First-principles data

1. cassiterite (tin(IV) oxide), complex formed by zinc on the tin site and nitrogen on the oxygen site, charge 0, spin 1/2, about C1 symmetry, nucleus: N with 1 O at 1.34 Å and 2 Sn at 2.16 to 2.17 Å, part of the defect and with the most spin: r²SCAN on HSE06 geometries (remark: the sign means little, as η is near 1) quadrupole coupling eQVzz/h of ¹⁴N 4.16 MHz
2. c-boron nitride, magnesium on the boron site, charge 0, spin 1/2, about C3v symmetry, nucleus: N with 3 B at 1.50 to 1.51 Å and 1 Mg at 1.82 Å, 3.02 Å from the atom with the most spin, mean of 3 alike: r²SCAN on HSE06 geometries quadrupole coupling eQVzz/h of ¹⁴N -3.27 MHz, net spin on the atom (in its Voronoi cell) 0.032 electrons
3. w-aluminium nitride, sodium on the aluminum site, charge +1, spin 3/2, about C3v symmetry, nucleus: N with 4 Al at 1.87 to 1.90 Å, 2.85 Å from the atom with the most spin, mean of 6 alike: r²SCAN on HSE06 geometries quadrupole coupling eQVzz/h of ¹⁴N -0.08 MHz, net spin on the atom (in its Voronoi cell) 0.051 electrons
4. baddeleyite (zirconium(IV) oxide), complex formed by titanium on the zirconium site and nitrogen on the oxygen site, charge 0, spin 1/2, on the O site with 3 Zr at a mean 2.09 Å, about C1 symmetry, nucleus: N with 1 Ti at 1.96 Å and 2 Zr at 2.18 to 2.24 Å, part of the defect and with the most spin: r²SCAN on HSE06 geometries (remark: this charge is never the stable one) quadrupole coupling eQVzz/h of ¹⁴N 5.91 MHz, net spin on the atom (in its Voronoi cell) 0.833 electrons
5. disilicon dinitride oxide (Cmc2₁), complex formed by boron on the silicon site and aluminum on the silicon site, charge -1, spin 1/2, about C1 symmetry, nucleus: N with 3 Si at 1.72 to 1.74 Å, 2.85 Å from the atom with the most spin: r²SCAN on HSE06 geometries quadrupole coupling eQVzz/h of ¹⁴N -2.06 MHz, net spin on the atom (in its Voronoi cell) 0.033 electrons
6. wurtzite gallium mononitride, complex formed by manganese on the gallium site and calcium on the gallium site, charge -1, spin 2, about Cs symmetry, nucleus: N with 1 Mn at 1.87 Å, 2 Ga at 1.91 Å and 1 Ca at 2.26 Å, 1.87 Å from the atom with the most spin: r²SCAN on HSE06 geometries quadrupole coupling eQVzz/h of ¹⁴N -2.14 MHz, net spin on the atom (in its Voronoi cell) -0.017 electrons
7. beta-trisilicon tetranitride, complex formed by germanium on the silicon site and carbon on the silicon site, charge -1, spin 1/2, about C1 symmetry, nucleus: N with 1 C at 1.44 Å and 2 Si at 1.75 to 1.76 Å, 1.44 Å from the atom with the most spin: r²SCAN on HSE06 geometries quadrupole coupling eQVzz/h of ¹⁴N -3.45 MHz, net spin on the atom (in its Voronoi cell) 0.048 electrons
8. C (Fd-3m), N on C's site next to O on C's site, charge 0, spin 1/2, about Cs symmetry, nucleus: N with 3 C at 1.44 to 1.46 Å, part of the defect, 2.98 Å from the atom with the most spin: r²SCAN on HSE06 geometries quadrupole coupling eQVzz/h of ¹⁴N -8.11 MHz, net spin on the atom (in its Voronoi cell) 0.006 electrons
9. alpha-aluminum(III) oxide, complex formed by zinc on the aluminum site and nitrogen on the oxygen site, charge 0, spin 1, about C1 symmetry, nucleus: N with 3 Al at 1.90 to 2.23 Å and 1 Zn at 2.28 Å, part of the defect and with the most spin: r²SCAN on HSE06 geometries quadrupole coupling eQVzz/h of ¹⁴N -5.86 MHz, net spin on the atom (in its Voronoi cell) 1.480 electrons
10. hexagonal lanthanum sesquioxide, complex formed by nitrogen on the oxygen site and germanium on the lanthanum site, charge +3, spin 1/2, on the O site with 4 La at a mean 2.39 Å, about C1 symmetry, nucleus: N with 1 O at 1.35 Å, 1 Ge at 1.91 Å and 2 La at 2.71 to 2.86 Å, part of the defect and with the most spin: HSE (remark: the sign means little, as η is near 1) quadrupole coupling eQVzz/h of ¹⁴N 4.01 MHz, field-gradient asymmetry η 0.98
11. HfSiO4 (I41/amd), N on O's site next to Si on Hf's site, charge -2, spin 1/2, about C1 symmetry, nucleus: N with 2 Si at 1.65 to 1.68 Å and 1 Hf at 2.15 Å, part of the defect, 1.68 Å from the atom with the most spin: r²SCAN on HSE06 geometries (remark: the sign means little, as η is near 1) quadrupole coupling eQVzz/h of ¹⁴N -0.98 MHz